Compound  Symmetry  Theory  Result
Ti5Ga3  P63/mcm  r²SCAN  Vzz at the Ga nucleus 5.78 ×10²¹ V/m²; Ga quadrupolar asymmetry parameter ηQ 0.38; magnitude of CQ(Ga) 23.9 MHz; highest Ga NQR frequency 12.2 MHz
BaGeP  #11  r²SCAN+rVV10  Vzz at the Ba nucleus 7.22 ×10²¹ V/m²; Ba quadrupolar asymmetry parameter ηQ 0.11; magnitude of CQ(Ba) 41.2 MHz; highest Ba NQR frequency 20.6 MHz; Vzz at the Ge nucleus -13.5 ×10²¹ V/m²; Ge quadrupolar asymmetry parameter ηQ 0.02